MoTiMgO6 in No. 102
functional: HSE06
ion-clamped dielectric constant: 5.82
refraction index: 2.41
double refraction: 0.083
normal-incidence reflectance below the band gap: 0.171
electronic dipole polarizability: 14.2 Å³ per formula unit

zinc tin phosphide (ZnSnP2) in No. 115
functional: r2SCAN
ion-clamped dielectric constant: 10.7
ionic dielectric constant: 2.25
refraction index: 3.27
double refraction: 0.027
normal-incidence reflectance below the band gap: 0.282
electronic dipole polarizability: 16.5 Å³ per formula unit
experiment: ZnSnP2 (disordered zincblende, F-43m): electronic permittivity 8.3 (300 K)

SnSiF6 in No. 225
functional: r2SCAN
remark: has imaginary modes
ion-clamped dielectric constant: 2.14
refraction index: 1.46
double refraction: 0.000
normal-incidence reflectance below the band gap: 0.035
electronic dipole polarizability: 9.01 Å³ per formula unit
largest ωLO among the polar modes: 803 cm-1

In4Se3S in No. 186
functional: HSE06
ion-clamped dielectric constant: 6.68
refraction index: 2.58
double refraction: 0.132
normal-incidence reflectance below the band gap: 0.195
electronic dipole polarizability: 35.9 Å³ per formula unit

Co3FeSe4 in Cm
functional: r²SCAN+U and HSE06
ion-clamped dielectric constant: 6.99
ionic dielectric constant: 2.11
refraction index: 2.64
double refraction: 0.212
normal-incidence reflectance below the band gap: 0.204
electronic dipole polarizability: 29.4 Å³ per formula unit

La8GaAl7O24 in Pm-3m
functional: r2SCAN
remark: has imaginary modes
ion-clamped dielectric constant: 4.48
refraction index: 2.12
double refraction: 0.000
normal-incidence reflectance below the band gap: 0.129
electronic dipole polarizability: 56.2 Å³ per formula unit
largest ωLO among the polar modes: 747 cm-1

HfPtMnO6 in No. 102
functional: r²SCAN+U and HSE06
ion-clamped dielectric constant: 6.56
ionic dielectric constant: 10.3
refraction index: 2.56
double refraction: 0.180
normal-incidence reflectance below the band gap: 0.192
electronic dipole polarizability: 15.3 Å³ per formula unit

CaBi2O(BO3)2 in Pnma
functional: r²SCAN and r²SCAN+rVV10
ion-clamped dielectric constant: 4.29
ionic dielectric constant: 15.0
refraction index: 2.07
double refraction: 0.158
normal-incidence reflectance below the band gap: 0.122
electronic dipole polarizability: 18.7 Å³ per formula unit

CaSb2F12 in C2
functional: HSE06
ion-clamped dielectric constant: 2.03
refraction index: 1.42
double refraction: 0.003
normal-incidence reflectance below the band gap: 0.031
electronic dipole polarizability: 12.8 Å³ per formula unit

Al22GdO34 in No. 2
functional: HSE06
ion-clamped dielectric constant: 2.92
refraction index: 1.71
double refraction: 0.146
normal-incidence reflectance below the band gap: 0.069
electronic dipole polarizability: 56.8 Å³ per formula unit

LiAlC2N4 in No. 60
functional: r2SCAN
ion-clamped dielectric constant: 3.48
ionic dielectric constant: 6.46
refraction index: 1.86
double refraction: 0.528
normal-incidence reflectance below the band gap: 0.091
electronic dipole polarizability: 8.53 Å³ per formula unit

Li3LaBi2 in P-3m1
functional: r2SCAN
ion-clamped dielectric constant: 14.4
ionic dielectric constant: 14.4
refraction index: 3.79
double refraction: 0.017
normal-incidence reflectance below the band gap: 0.340
electronic dipole polarizability: 28.8 Å³ per formula unit

Cu2As4S3Cl2 in No. 11
functional: r²SCAN and r²SCAN+rVV10
ion-clamped dielectric constant: 6.58
ionic dielectric constant: 2.28
refraction index: 2.57
double refraction: 0.227
normal-incidence reflectance below the band gap: 0.193
electronic dipole polarizability: 37.8 Å³ per formula unit

IrSiS in P21/c
functional: HSE06
ion-clamped dielectric constant: 11.9
refraction index: 3.45
double refraction: 0.167
normal-incidence reflectance below the band gap: 0.304
electronic dipole polarizability: 8.96 Å³ per formula unit

Cd2CaP2 in No. 164
functional: HSE06
ion-clamped dielectric constant: 9.36
refraction index: 3.06
double refraction: 0.040
normal-incidence reflectance below the band gap: 0.257
electronic dipole polarizability: 19.7 Å³ per formula unit

thortveitite-type scandium pyrogermanate in No. 12
functional: r2SCAN
ion-clamped dielectric constant: 3.58
refraction index: 1.89
double refraction: 0.052
normal-incidence reflectance below the band gap: 0.095
electronic dipole polarizability: 15.1 Å³ per formula unit
largest ωLO among the polar modes: 1078 cm-1
experiment: refractive index 1.847

palladium acetate (PdH6C4O4) in No. 11
functional: r²SCAN and r²SCAN+rVV10
remark: has imaginary modes
ion-clamped dielectric constant: 2.78
refraction index: 1.67
double refraction: 0.113
normal-incidence reflectance below the band gap: 0.063
electronic dipole polarizability: 14.4 Å³ per formula unit
largest ωLO among the polar modes: 3181 cm-1

InNd3S6 in No. 58
functional: r2SCAN
ion-clamped dielectric constant: 7.40
ionic dielectric constant: 15.7
refraction index: 2.72
double refraction: 0.077
normal-incidence reflectance below the band gap: 0.214
electronic dipole polarizability: 37.5 Å³ per formula unit

Cu2BaSiSe3S in No. 1
functional: HSE06
ion-clamped dielectric constant: 5.82
refraction index: 2.41
double refraction: 0.336
normal-incidence reflectance below the band gap: 0.171
electronic dipole polarizability: 28.2 Å³ per formula unit

EuRbO2 in No. 166
functional: PBEsol+U
ion-clamped dielectric constant: 3.92
ionic dielectric constant: 12.7
refraction index: 1.98
double refraction: 0.156
normal-incidence reflectance below the band gap: 0.108
electronic dipole polarizability: 8.28 Å³ per formula unit

SrI2 in Pnma
functional: r²SCAN and r²SCAN+rVV10
ion-clamped dielectric constant: 3.59
ionic dielectric constant: 2.89
refraction index: 1.89
double refraction: 0.032
normal-incidence reflectance below the band gap: 0.096
electronic dipole polarizability: 14.0 Å³ per formula unit
experiment: SrI2 (Pbca): refractive index 2.05 (at 435 nm, Eu-doped)

V2ZnSrO7 in No. 14
functional: r2SCAN
ion-clamped dielectric constant: 3.85
ionic dielectric constant: 6.27
refraction index: 1.96
double refraction: 0.067
normal-incidence reflectance below the band gap: 0.105
electronic dipole polarizability: 17.1 Å³ per formula unit

Ca3TeS2 in No. 164
functional: r²SCAN and r²SCAN+rVV10
ion-clamped dielectric constant: 5.21
ionic dielectric constant: 6.03
refraction index: 2.28
double refraction: 0.038
normal-incidence reflectance below the band gap: 0.153
electronic dipole polarizability: 21.5 Å³ per formula unit

IrZnSr2O6 in No. 2
functional: r²SCAN and HSE06
ion-clamped dielectric constant: 5.59
ionic dielectric constant: 17.8
refraction index: 2.36
double refraction: 0.020
normal-incidence reflectance below the band gap: 0.164
electronic dipole polarizability: 17.8 Å³ per formula unit

RhYCa3O6 in No. 167
functional: HSE06
ion-clamped dielectric constant: 4.17
refraction index: 2.04
double refraction: 0.168
normal-incidence reflectance below the band gap: 0.117
electronic dipole polarizability: 17.1 Å³ per formula unit

cesium magnesium phosphate (CsMgPO4) in No. 14
functional: HSE06
ion-clamped dielectric constant: 2.35
refraction index: 1.53
double refraction: 0.003
normal-incidence reflectance below the band gap: 0.044
electronic dipole polarizability: 8.85 Å³ per formula unit

Sr3Ta4O12F2 in R-3m
functional: HSE06
ion-clamped dielectric constant: 3.90
refraction index: 1.98
double refraction: 0.053
normal-incidence reflectance below the band gap: 0.107
electronic dipole polarizability: 34.6 Å³ per formula unit

magnesium fluorosulfate (MgS2O6F2) in No. 147
functional: r²SCAN and r²SCAN+rVV10
ion-clamped dielectric constant: 2.14
ionic dielectric constant: 1.60
refraction index: 1.46
double refraction: 0.047
normal-incidence reflectance below the band gap: 0.035
electronic dipole polarizability: 9.42 Å³ per formula unit

BaSrS2 in R-3m
functional: HSE06
ion-clamped dielectric constant: 4.28
refraction index: 2.07
double refraction: 0.004
normal-incidence reflectance below the band gap: 0.121
electronic dipole polarizability: 14.9 Å³ per formula unit

PtGeS in Pca21
functional: HSE06
ion-clamped dielectric constant: 14.7
refraction index: 3.84
double refraction: 0.094
normal-incidence reflectance below the band gap: 0.344
electronic dipole polarizability: 10.1 Å³ per formula unit

Sr(IO3)2·H2O in No. 15
functional: HSE06
ion-clamped dielectric constant: 3.16
refraction index: 1.78
double refraction: 0.106
normal-incidence reflectance below the band gap: 0.078
electronic dipole polarizability: 16.7 Å³ per formula unit

CaSr3S4 in No. 65
functional: HSE06
ion-clamped dielectric constant: 4.28
refraction index: 2.07
double refraction: 0.001
normal-incidence reflectance below the band gap: 0.121
electronic dipole polarizability: 26.1 Å³ per formula unit